Computed values

KLiPdF6 (space group No. 149) by r²SCAN → calculated minimum direct energy gap 2.861 eV
CsFeF6 (space group No. 166) by GGA-PBEsol → volume per atom 17 Å3/atom
Cu6Si2N (space group No. 225) by LAK (remark: doubtful) → near-Fermi-level density of states (DOS, window half-width ≈ 0.2 eV) 0.404 states/eV per atom
Bi6S2Se2Te5 (space group No. 12) by r2SCAN+D3(BJ) (remark: without LO-TO splitting) → ω_max(Γ) 231 cm-1
PdTe5 (space group No. 10), [100]–[010] shear strain: +3.6% by HSE → calculated energy band gap 0.0 eV
Pb2Br2ICl (space group No. 6) by rVV10 → frequency of the highest optical mode at Γ in the computed cell 154.4 cm-1
WRu3 (space group P63/mmc) by r²SCAN → lowest Γ-point phonon frequency excluding acoustic modes (imaginary reported as negative) 92.03 cm-1
InGa3AlN5 (space group No. 160), -0.8% (0001) biaxial strain by DFT-LDA → calculated minimum direct energy gap 0.840 eV
CsRbHCl (space group R3m), +0.8% biaxial strain in the (0001) plane by MS-PBEl → volume per atom 39 Å3/atom
Ti2TaNbCu8 (space group No. 12), +2% biaxial strain in (010), no Poisson relaxation by r2SCAN+SOC → near-Fermi-level density of states (DOS, window half-width ≈ 0.4 eV) 0.436 states/eV per atom
Zn3Ga3SbAs2S3 (space group No. 8) by HSE (remark: doubtful: it includes the strain energy of another functional's geometry) → ΔE_mix vs. R3m ZnGaAsS and R3m ZnGaSbS 3.235 meV atom⁻¹
NaIn3P2Se2 (space group No. 115) by r²SCAN (remark: without LO-TO splitting) → ω_max(Γ) 328 cm-1